First-principles data

crystal; symmetry; method; result
Ga3Co4Hf2; C2/m; r²SCAN; sizes of spin moments (with spin-orbit coupling, Co) 1.20 μB
Ce3RuSn6; Cmcm; r²SCAN; sizes of spin moments (with spin-orbit coupling, Ce) 0.98 μB